DFT results

formula	system	method	remark	Bader atomic charge of the C atom taking part in the reaction, at the transition state [e]	Bader atomic charge of the H atom taking part in the reaction, at the transition state [e]
bare Ru(10-10)	reaction Hf(NMe2)4 → C8H23HfN4* + H* (by C-H scission; Hf(NMe2)4 = tetrakis(dimethylamido)hafnium) at a full inhibitor layer of aniline (bound by aniline → C6H6N* + ½ H2; 3.3 per nm²), less one molecule per cell,, 0.92 nm² cell	r²SCAN+rVV10	r2SCAN+rVV10's magnetism here may be an artefact	0.27	0.01